First-principles data

- first transition state in the aqueous cleavage of the Ge-Ge bond of GeH(GeH3)(OH)-GeH3 (a cluster model of germanium) by HF with H3O⁺, 3 further explicit waters, etchant at 1 mol/L, its parts already together, associative path; at this point: Ge-F forms and H transfer: B3LYP-D4/C-PCM d(Ge–Ge) for the bond to the leaving group 2.441 Å, imaginary-mode frequency νi (magnitude) 144 cm⁻¹, forming Ge–F bond distance 2.274 Å, attack angle relative to the bond to the leaving group 89 degrees